First-principles data

Calculations on CsGeSe₃ (C2/c, monoclinic) with r2SCAN+rVV10 yield a calculated density of 4.37 g/cm^3, a decomposition energy ΔEd (compound minus competing phases) of 66 meV/atom and a cohesion energy of 3.29 eV/atom. Measurements on CsGeSe3 (orthorhombic) find a density of 4.319 g/cm³ (single crystal, calculated from X-ray cell).
Calculations on Mg3V2O8 (Cmce) with r2SCAN yield a calculated density of 3.52 g/cm^3, a decomposition energy ΔEd (compound minus competing phases) of -28 meV/atom and a cohesion energy of 5.70 eV/atom. When it is measured, the density is 3.473 g/cm³ (orthorhombic, calculated from X-ray cell).
With r2SCAN+rVV10, we obtain for Pb₂GeI₂Cl₄ (I4/mmm, tetragonal) a calculated density of 5.82 g/cm^3 and a cohesion energy of 3.03 eV/atom.
Calculations on bismuth phosphate (BiPO₄) (P2₁/m, monoclinic) with r2SCAN+D4 yield a calculated density of 6.30 g/cm^3 and a decomposition energy ΔEd (compound minus competing phases) of 5 meV/atom. Experiment gives it a density of 6.323 g/cm³.
Calculations on LaIO4 (Cc) with r2SCAN+rVV10 yield a calculated density of 5.97 g/cm^3, a decomposition energy ΔEd (compound minus competing phases) of 49 meV/atom and a cohesion energy of 4.73 eV/atom.
Calculations on ZrHCl (R3̄m, rhombohedral) with r2SCAN+rVV10 yield a calculated density of 4.66 g/cm^3, a decomposition energy ΔEd (compound minus competing phases) of 54 meV/atom, a cohesion energy of 4.49 eV/atom and a D(EF) of 0.27 per eV per atom.
Calculations on LaHgO2F (Pnma) with r2SCAN yield a calculated density of 7.00 g/cm^3, a decomposition energy ΔEd (compound minus competing phases) of 105 meV/atom and a cohesion energy of 4.74 eV/atom.
Calculations on Cd₂OF₂ (I4̄2d, tetragonal) with r2SCAN+D4 yield a calculated density of 6.27 g/cm^3.
With r2SCAN, we obtain for indium monosulfide (InS) (R3m, rhombohedral) a calculated density of 4.44 g/cm^3 and a cohesion energy of 3.38 eV/atom. Measurements on InS (Pnnm) find a density of 5.18 g/cm³.
Calculations on ZrAu (Pm-3m) with PBEsol yield a calculated density of 12.35 g/cm^3 and a D(EF) of 1.34 per eV per atom.
With r2SCAN+U, we obtain for ilmenite-type MnNiO₃ a calculated density of 5.67 g/cm^3 and a decomposition energy ΔEd (compound minus competing phases) of -45 meV/atom.
With HSE06, we obtain for Mo₂WTe₂O₁₅ (P1, triclinic) a calculated density of 5.77 g/cm^3.
Calculations on HgBaCl₂F (I4/mmm, tetragonal) with r2SCAN+rVV10 yield a calculated density of 5.87 g/cm^3, a decomposition energy ΔEd (compound minus competing phases) of 48 meV/atom and a cohesion energy of 3.77 eV/atom.
With r2SCAN+D4, we obtain for Y₂GeI₂ (R3̄m, rhombohedral) a calculated density of 5.08 g/cm^3 and a decomposition energy ΔEd (compound minus competing phases) of -58 meV/atom.
Calculations on NbSe₂Br₂ (P1̄, triclinic) with vdW-DF-cx yield a calculated density of 5.32 g/cm^3 and a decomposition energy ΔEd (compound minus competing phases) of -14 meV/atom.
With vdW-DF-cx, we obtain for BaSeS (Cc, monoclinic) a calculated density of 4.53 g/cm^3.
Calculations on InFeSe₂ (C2/m, monoclinic) with r2SCAN+rVV10 yield a calculated density of 5.72 g/cm^3 and a cohesion energy of 3.62 eV/atom.
With r2SCAN+rVV10, we obtain for AlNaSiO₄ (Pna2₁, orthorhombic) a calculated density of 2.62 g/cm^3, a decomposition energy ΔEd (compound minus competing phases) of -5 meV/atom and a cohesion energy of 6.01 eV/atom. Experimentally, AlNaSiO4 (nepheline, P63) has a density of 2.62 g/cm³.
Calculations on GaHgCl₄ (P1̄, triclinic) with r2SCAN+D4 yield a calculated density of 4.18 g/cm^3 and a decomposition energy ΔEd (compound minus competing phases) of -28 meV/atom.
With r2SCAN, we obtain for Ca₂LiIO₆ (R3̄, rhombohedral) a calculated density of 4.43 g/cm^3, a decomposition energy ΔEd (compound minus competing phases) of 22 meV/atom and a cohesion energy of 4.40 eV/atom.
With r2SCAN, we obtain for Y₄SiSb₂Br (Pmmm, orthorhombic) a calculated density of 5.18 g/cm^3 and a D(EF) of 0.293 per eV per atom.
With r2SCAN+rVV10, we obtain for Na5AuBi2 (P-6m2) a calculated density of 5.50 g/cm^3, a decomposition energy ΔEd (compound minus competing phases) of 47 meV/atom, a cohesion energy of 2.23 eV/atom and a D(EF) of 0.03 per eV per atom.
With PBE, we obtain for SrCu2P4 (I4/mmm) a calculated density of 4.26 g/cm^3, a decomposition energy ΔEd (compound minus competing phases) of 79 meV/atom, a cohesion energy of 3.62 eV/atom and a D(EF) of 0.28 per eV per atom.
Calculations on ZnSb₂O₃Cl₂ (Pnma, orthorhombic) with r2SCAN+rVV10 yield a calculated density of 4.69 g/cm^3, a decomposition energy ΔEd (compound minus competing phases) of -25 meV/atom and a cohesion energy of 3.78 eV/atom.